## α-quartz SiO₂(101̄0) with 7.6 vicinal silanols per 100 Å², etch step (*O)2Si(OH)2 + H2O(g) + H2O(g) → (*O)Si(OH)3 + *OH + H2O(g) (H2O breaking the Si-O back bond, with a second H2O as the proton's relay; once the site has reacted with 1 H2O), periodic slab with a lateral area of 1.31 nm²
HSE06-D3(BJ)//r²SCAN+rVV10 with a CCSD(T) cluster correction results
remark: r2SCAN+rVV10 missed its lab check on barriers; a higher saddle may lie on the way
activation barrier (from the adsorbed state): 1.94 eV
transition-state energy (relative to the separated reactants): 0.65 eV
reverse barrier (from the adsorbed products): 0.76 eV

## clean (101) face of TiO₂ in the anatase structure, O atom (bonded to C, and to Ti of the surface) of intact adsorbed CoCp(CO)2, adsorption density 0.86 nm⁻²
HSE06 ΔSCF on r²SCAN+rVV10 geometries results
remark: not checked against measurements
core-level O 1s binding-energy shift (relative to O bonded to C in gaseous CoCp(CO)2): -0.14 eV

## Si–O bond cleavage in Si(OSiH₃)(OH)F-OSiH₃ (SiO₂ cluster model) by OH⁻ and N(CH₃)₄⁺ in aqueous solution, reactants plus 3 explicit H2O, preformed etchant complex conc. 1 M, associative mechanism
LC-ωPBE-D3(BJ)/SMD//B3LYP-D4 results
remark: this method missed its lab check
Gibbs energy barrier at 25 °C (largest rise from the reactants or any minimum reached first): 62.6 kJ/mol
log10 of the Eyring rate per bond in s⁻¹ (25 °C, 1 mol/L of preassociated etchant): 1.8

## ZrSiO4 (I41/amd), P on Si's site next to a vacancy of Si, charge 0, spin 1/2, about Cs symmetry, nucleus: Zr with 8 O at 2.11 to 2.27 Å, 4.83 Å from the atom with the most spin
HSE06 results
remark: the isotropic part is numerically unsure by about 3 MHz; the isotropic part lacks core polarization
principal ⁹¹Zr hyperfine value (smallest in size): 0.45 MHz
principal ⁹¹Zr hyperfine value (middle in size): 0.45 MHz
principal ⁹¹Zr hyperfine value (largest in size): 0.52 MHz

## In-Zn-O in the amorphous phase (In:Zn at. ratio 1:3), O atom (bonded to 2 In and 3 Zn; 3.40 Å from the defect) at an O vacancy (charge 0; the missing O was bonded to 1 In and 3 Zn; nearest metals Zn at 1.6 Å, Zn at 1.8 Å, Zn at 1.8 Å, In at 2.6 Å and Zn at 3.1 Å)
r2SCAN results
remark: not checked against measurements; a learned potential made the glass; with the core hole its sign may differ
initial-state O 1s binding-energy shift (relative to its element's mean in the defect-free film): -0.04 eV
initial-state O 1s binding-energy shift (relative to the same atom without the defect): 0.04 eV

## amorphous indium gallium zinc oxide with an atomic ratio of In:Ga:Zn = 1:3:2, O atom (bonded to 1 In and 2 Zn; 2.68 Å from the defect) at interstitial H (charge -1; as H on metal; nearest metals Zn at 1.8 Å, In at 2.0 Å, Zn at 2.6 Å, Ga at 2.8 Å and Ga at 2.9 Å)
r2SCAN results
remark: such values missed their lab check; a learned potential made the glass; usually not the lowest form at this charge
quadrupole coupling C_Q of ¹⁷O: -3.97 MHz
field-gradient asymmetry η: 0.73

## GaMe3 adsorbed on bare Si(111), with adatoms and rest atoms (2×2), coverage 0.65 per nm², intact
r²SCAN+rVV10 results
remark: at best metastable, as a reacted form is lower in r2SCAN+rVV10
shortest bond from adsorbate Ga to surface Si: 2.56 Å
largest change in Ga-C bond length on adsorption: 0.041 Å

## rutile GeO₂ (P4₂/mnm), complex of a Ga-for-Ge substitution and a Ga-for-Ge substitution, charge 0, spin 1, about Cs symmetry, nucleus: O with 3 Ge at 1.89 to 1.90 Å, 4.9 Å from the atom with the most spin, mean of 2 alike
HSE06 results
principal ¹⁷O hyperfine value (smallest in size): 0.54 MHz
principal ¹⁷O hyperfine value (middle in size): 0.83 MHz
principal ¹⁷O hyperfine value (largest in size): -8.02 MHz
core-polarization part of the isotropic ¹⁷O hyperfine coupling: 2.27 MHz